crystal; method; remark; computed electronic gap counting tail states [eV]
amorphous silicon aluminum lanthanum yttrium oxide (Si0.36Al0.27La0.2Y0.17O1.68); HSE06; a learned potential made the glass; 5.654
amorphous SiScON (29.3 at.% Si, 9.8 at.% Sc, 36.6 at.% O and 24.4 at.% N); HSE06; a learned potential made the glass; 4.366
amorphous Si80Sr14Ti6 oxide; HSE06; a learned potential made the glass; 4.836
amorphous magnesium silicon aluminum oxide (Mg0.43Si0.31Al0.26O1.44); HSE06; a learned potential made the glass; 4.953
amorphous SiAlON (22.2 at.% Si, 15.4 at.% Al, 51.7 at.% O and 10.6 at.% N); HSE06; a learned potential made the glass; 4.628
amorphous Si90Sr10 oxynitride with 35% N; HSE06; a learned potential made the glass; 4.471
amorphous Al32Si32Ta22Y14 oxide; HSE06; a learned potential made the glass; 5.212
amorphous Si49Sr26Mg25 oxide; HSE06; a learned potential made the glass; 5.381
amorphous silicon aluminum oxide (Si0.61Al0.39O1.805); HSE06; a learned potential made the glass; 5.809
amorphous lanthanum aluminum silicon oxide (La0.51Al0.36Si0.13O1.565); HSE06; a learned potential made the glass; 5.236
amorphous SiAlON (25.1 at.% Si, 14.1 at.% Al, 39.5 at.% O and 21.3 at.% N); HSE06; a learned potential made the glass; 4.783
amorphous Si-La-Mg-Ti-O (cation ratio Si:La:Mg:Ti = 80:8:6:6); r2SCAN; a learned potential made the glass; 3.386
amorphous SiTaAlON (20.2 at.% Si, 9.8 at.% Ta, 4.9 at.% Al, 50.8 at.% O and 14.3 at.% N); HSE06; a learned potential made the glass; 3.797
amorphous Si78Mg15Y7 oxide; HSE06; a learned potential made the glass; 5.780
amorphous SiAlON (29.7 at.% Si, 7.4 at.% Al, 47.8 at.% O and 15.1 at.% N); HSE06; a learned potential made the glass; 5.020
amorphous SiLaON (25.1 at.% Si, 12.4 at.% La, 50 at.% O and 12.5 at.% N); r2SCAN; a learned potential made the glass; 3.532